With r2SCAN+rVV10, we obtain for the reaction O-Co(C5H5)* + HCOOH → O-Co(O2CH)* + CpH (co-reactant's ligand exchange; following O-H* + CoCp2 → O-Co(C5H5)* + CpH; the grafted Co is bonded to one O and one OH of the surface) on alpha-cristobalite SiO<sub>2</sub> (101) surface, single silanol coverage 4.9 /nm² (1.63 nm² cell) (remark: this method missed its lab check on barriers; a lower path may exist; a spin crossing wasn't calculated; its electronic state is in doubt; the reference surface isn't in its lowest form) an activation barrier (from the adsorbed state) of 0.77 eV, a transition-state energy (relative to the separated reactants) of -0.31 eV and an overall barrier (largest rise from any state to a later one, desorption included) of 1.01 eV.